| Crystal | Method | Longest Si–I bond distance [Å] |
|---|---|---|
| gaseous SiI3N(C(CH3)(NCH3))(CH3) | PBE0-D3(BJ) | 2.55 |
| gaseous cyclo[C(CH3)(SiI3)CHCHCHCH] | PBE0-D3(BJ) | 2.45 |